crystal; space group; method; shear modulus μ [GPa]; modulus of elasticity in tension [GPa]
GaTa₅₂Se₂₇; P1; r2SCAN+D4; 27; 72